Simulation summary

crystal; space group; system; method; principal ¹⁴N hyperfine value (smallest in size) [MHz]; principal ¹⁴N hyperfine value (middle in size) [MHz]; principal ¹⁴N hyperfine value (largest in size) [MHz]; core-polarization part of the isotropic ¹⁴N hyperfine coupling [MHz]
beta-Si3N4; -; vacancy on the nitrogen sublattice paired with an interstitial hydrogen atom (V_N–H_i), charge -3, spin 1/2, on the N site with 3 Si at a mean 1.74 Å, about Cs symmetry, nucleus: N with 3 Si at 1.68 to 1.96 Å, 1.96 Å from the atom with the most spin, mean of 2 alike; HSE06; 9.97; 10.0; 12.9; -0.68
wurtzite GaN; P6_3mc, #186; native nitrogen interstitial (N_i), charge +2, spin 1/2, about C1 symmetry, nucleus: N with 1 N at 1.18 Å and 2 Ga at 2.12 to 2.17 Å, part of the defect and with the most spin; HSE06; -12.2; -14.4; 81.7; -32.0